Computed values

Compound & Space group & System & Functional & Remark & ²⁷Al nuclear quadrupole coupling constant (NQCC) [MHz] \\
\hline
wurtzite AlN & P63mc & S on N's site next to Sc on Al's site, charge 0, spin 1/2, about Cs symmetry, nucleus: Al with 4 N at 1.84 to 1.91 Å, 3.1 Å from the atom with the most spin, mean of 2 alike & PBEsol on HSE06 geometries & the sign means little, as η is near 1 & -3.57 \\